{"compound": "HfC deposited on InP (001)", "method": "r2SCAN with HSE06 band edges", "remark": "this method failed a lab check: a barrier's change between two contacts on one III–V crystal; this method failed a lab check: a barrier's change between two nitrides or other such compounds on Si or Ge", "φBn [eV]": 0.17, "φBp [eV]": 1.17}
{"compound": "P4_12_12 SiO2 (001) with a P4_2/mnm SnO2 (100) overlayer", "method": "r2SCAN+rVV10", "d_min (film–substrate) [Å]": 1.67, "interface dipole potential step ΔV [eV]": -3.63}
{"compound": "I4/m Ba2CaWO6 (101)/P-3m1 TiS2 (0001) junction", "method": "r2SCAN+rVV10 with HSE06 band edges", "valence-band offset (Ba2CaWO6 minus TiS2) [eV]": -0.44, "conduction-band offset (Ba2CaWO6 minus TiS2) [eV]": 3.19}
{"compound": "Fd-3m LiZn (100)/Pbcm CaNb2O4 (100) interface", "method": "r2SCAN+rVV10 with HSE06 band edges", "remark": "this method failed a lab check: a barrier's change between two metals on one substrate", "φBn [eV]": 1.62, "φBp [eV]": 0.47}
{"compound": "Pmc21 AlInN2(100) [wurtzite (11-20)] on P63/mmc MgMoN2(10-10)", "method": "r2SCAN+rVV10 with HSE06 band edges", "valence-band offset (AlInN2 minus MgMoN2) [eV]": -1.74, "conduction-band offset (AlInN2 minus MgMoN2) [eV]": -0.50}
{"compound": "R3m InGaZnO4 (11-20) with a P3_121 Te (10-10) overlayer", "method": "r2SCAN+rVV10", "work per unit area to separate the interface into two free surfaces [J/m2]": 0.45, "d_min (film–substrate) [Å]": 2.30, "interface dipole potential step ΔV [eV]": -0.41}
{"compound": "Rh2Si deposited on Si (001)", "method": "r2SCAN with HSE06 band edges", "remark": "this method failed its lab check", "φBn [eV]": 0.62, "φBp [eV]": 0.50}
{"compound": "O_i at the CoSi2(111)/Si(111) interface, type A", "system": "at a coverage of 0.65 × 10¹⁴ atoms cm⁻²", "method": "r2SCAN", "remark": "the contact is strongly strained; an idealized interface; this method failed its lab check", "E_seg (from bulk Si) [eV]": -0.60, "E_seg (relative to bulk CoSi2) [eV]": -1.87}